DFT results

At the r2SCAN+U level, NaLa2FeO6 (P21/c, No. 14) shows a compression modulus of 109 GPa.